{"compound": "NiIrPt₂Si₄", "space_group": "Pm, monoclinic", "method": "PBE", "atomic volume [Å3/atom]": 14}
{"compound": "CaGe₂", "space_group": "P6₃mc, hexagonal", "system": "(0001) in-plane biaxial strain of +3%", "method": "PBEsol", "out-of-plane strain ε_⊥ for the (0001) orientation [%]": -2.102}
{"compound": "Li2TaNbO6", "space_group": "R3", "system": "+1.5% biaxial strain in the (0001) plane, other dimensions held", "method": "PBE", "ΔE vs. the undeformed cell [meV/atom]": 3.040, "mean in-plane stress σ_∥ (positive = tensile) [GPa]": 3.479}
{"compound": "HgBr", "space_group": "I4/mmm", "system": "+1.6% uniaxial strain along [100]", "method": "r²SCAN", "computed E_g^dir [eV]": 2.872}
{"compound": "TiSiC₂", "space_group": "R3m, rhombohedral", "method": "PBEsol", "atomic volume [Å3/atom]": 12}
{"compound": "NbTa₃N₄O₄", "space_group": "Cm, monoclinic", "system": "(001) in-plane biaxial strain of +1%", "method": "mBJ", "effective mass of electrons [m_e]": 1.51}
{"compound": "ZrN", "space_group": "P6₃/mmc, hexagonal", "method": "r²SCAN", "average DOS within approximately ±0.2 eV of the Fermi level [states/eV per atom]": 0.316, "Voigt–Reuss–Hill shear modulus [GPa]": 125.7, "E_VRH [GPa]": 320.8, "C11 [GPa]": 428.9, "C12 [GPa]": 103.2, "C13 [GPa]": 139.7, "experimental value": "ZrN (Fm-3m): shear modulus 160 GPa; ZrN (fcc, Fm-3m): Young's modulus 510 GPa"}
{"compound": "TiHf₂N₃", "space_group": "C2/m, monoclinic", "system": "+3.6% [001] uniaxial strain", "method": "optB88-vdW", "average DOS within approximately ±0.4 eV of the Fermi level [states/eV per atom]": 0.373}